Formula & Space group & Method & Total-energy difference E − E_Cmcm [meV per atom] \\
\hline
rock-salt AgCl & Fm-3m & DFT (PBEsol) & 22.41 \\